Calculated properties

Crystal; Symmetry; Case; Method; Remark; Result
beta-Ga₂O₃; C2/m; defect pair of substitutional zinc on the gallium site and substitutional sulfur on the oxygen site, net charge +1, O and Ga sites with O–Ga bond lengths of 1.84–1.94 Å (×3) and 1.94–2.07 Å (×6) respectively; r2SCAN; such values missed their lab check; "O 1s E_B(defective) − E_B(pristine) in the initial-state picture for an atom 2.2 Å from the defect centre -0.09 eV; O 1s E_B(defective) − E_B(pristine) in the initial-state picture for an atom 2.3 Å from the defect centre 0.27 eV; O 1s E_B(defective) − E_B(pristine) in the initial-state picture for an atom 2.4 Å from the defect centre -0.14 eV; O 1s E_B(defective) − E_B(pristine) in the initial-state picture for an atom 2.5 Å from the defect centre 0.06 eV; O 1s E_B(defective) − E_B(pristine) in the initial-state picture for an atom 2.9 Å from the defect centre 2.41 eV; initial-state O 1s BE shift vs. pristine bulk (one atom at 3.1 Å from the defect center, lower-valued of 2 distinct environments there) 0.20 eV"
amorphous In-Zn-O with In:Zn = 1:5; -; "O atom (of a hydroxyl; neighbours Zn at 2.04 Å (which has 4 O), Zn at 2.05 Å (4 O), In at 2.14 Å (5 O); H at 0.979 Å; 0.98 Å from the defect) at interstitial H (charge +1; as a hydroxyl; nearest metals In at 2.5 Å, Zn at 2.5 Å, Zn at 2.6 Å, Zn at 2.8 Å and Zn at 2.8 Å)"; LAK with a full core hole on r2SCAN geometries; "such values missed their lab check; a learned potential made the glass; includes a lasting rearrangement of the glass"; "O K-edge XANES onset shift (same atom, with defect minus without) 2.23 eV; O K-edge absorption centroid shift relative to the same atom without the defect 1.08 eV"
hydroxylated α-Al2O3(0001), with 15.3 bridging OH per nm²; -; "band of the rock of CH3 bonded to Si (the 2nd highest in wavenumber of 3 such; 2 modes per cell) at the reacting site before the step O-SiMe3* + AlMe3 → O-AlMe2* + SiMe4 (earlier: SiMe3(NMe2) binds at O-H and loses NMe2 as HNMe2), 1.4 nm² cell"; r2SCAN+rVV10; such values missed their lab check in r2SCAN+rVV10; mean harmonic wavenumber weighted by IR intensity 761 1/cm
Mo; Im-3m; W-H pair (W on Mo's site and interstitial H), 108-site supercell, 1.84 Å apart, sharing 2 host neighbours, H beside 3 Mo; r2SCAN; not checked against measurements; E_b (positive if bound) -0.070 eV
the gas-phase protolysis Pt(MeCp)(CH3)3 + HCOOH → Pt(HCOO)(MeCp)(CH3)2 + CH4; -; -; ωB97M-V//ωB97X-D3(BJ); this method missed its lab check on transition metals' reaction enthalpies; "ΔG_rxn (100 °C, 1 bar) -14.5 kJ/mol; ΔG_rxn (200 °C, 1 bar) -10.7 kJ/mol; ΔG_rxn (300 °C, 1 bar) -7.1 kJ/mol; ΔG_rxn (400 °C, 1 bar) -3.4 kJ/mol"
Cu(hfac)(cod)* → Cu(cyclo[CH₂CH₂CHCHCH₂CHCHCH])(hfac)* + H* on the Al-terminated θ-CuAl₂(001) surface with 3.8 CH₃ nm⁻² preadsorbed; -; 1.83 nm² cell, cod: 1,5-cyclooctadiene, hfac: hexafluoroacetylacetonate; harmonic transition-state theory on RPBE//rev-vdW-DF2; "the surface itself rearranges; the search may have missed a lower arrangement of the layer; may be too fast, as any rise to the separated fragments isn't counted"; decadic logarithm of the reactive sticking coefficient at 300 °C in the absence of blocking by the layer -18.0
TiSi₂(001) (Strukturbericht C54, clean surface); -; "C atom (in C4H10N; bonded to 2 H, N and C; one of 2 alike) of reacted Ta(NtBu)(NEt2)3 (split into C12H29N3Ta (on Si and Ti) and C4H10N (on Si and Ti)), surface coverage 0.64 nm⁻²"; RPBE ΔSCF on r2SCAN+rVV10 geometries; "not checked against measurements; the thin slab distorts; the surface is metastable, as it has a lower form; other products may be lower"; core-level C 1s binding-energy shift (relative to C bonded to 2 H, N and C in gaseous Ta(NtBu)(NEt2)3, a mean over 6 such atoms, after adding the adsorbate-free surface's work function) -1.36 eV
Al(acac)I2 adsorbed on Al/Cu-terminated η2-CuAl(001) (axes b < c < a); -; acac: acetylacetonate; detailed balance with unit sticking on rev-vdW-DF2; "this method missed its lab check on binding energies; some starts fell apart, so it may be short-lived"; "log10 of the desorption rate constant in s⁻¹ at 200 °C -4.9; log10 of the desorption rate constant in s⁻¹ at 300 °C -0.5; log10 of the desorption rate constant in s⁻¹ at 400 °C 2.5"